When polar orthorhombic (Pca21) ZrO₂ with Y on 12.5% of the cation sites and compensating vacancies on 3.12% of the O sites (clamped to the polar phase's (111) plane at +2% biaxial strain, in its own lowest orientation, one quasi-random Zr28Y4O62 cell) is calculated with r2SCAN+rVV10 (remark: the best-oriented polar phase is strongly distorted), the effective coordination number of Y is 6.9, the mean bond length of Y is 2.313 Å, the effective coordination number of Zr is 6.3, the mean bond length of Zr is 2.142 Å, the effective coordination number of O is 3.3 and the mean bond length of O is 2.157 Å.